Calculated properties

Task: estimate the EAM (force field) result for TaW8 [I4/mmm, No. 139].
Answer: G_VRH 145.1 GPa, Hill-averaged Young's modulus 373.6 GPa, elastic modulus C11 474.9 GPa, elastic modulus C12 203.5 GPa, elastic modulus C13 201.4 GPa and elastic modulus C33 476.7 GPa